First-principles data

Task: estimate the r2SCAN meta-GGA result for Hf2Te (P63/mmc) (face: (0 0 1)) (remark: with most of the surface rearranged).
Answer: share of the equilibrium shape on {0001} 23 %

Task: estimate the r2SCAN meta-GGA result for KLaBe2Si2 (P-3m1, trigonal) (face: (0 0 1)).
Answer: share of the equilibrium shape on {0001} 30 %

Task: estimate the r2SCAN meta-GGA result for AgSbTeO6 (P-31c) (face: (0 0 1)).
Answer: share of the equilibrium shape on {0001} 46 %

Task: estimate the r2SCAN+rVV10 result for zinc (R-3m, rhombohedral).
Answer: share of the equilibrium shape on {0001} 35 %

Task: estimate the r2SCAN+rVV10 result for Ba3ZnRuIrO9 (P-3m1).
Answer: share of the equilibrium shape on {0001} 18 %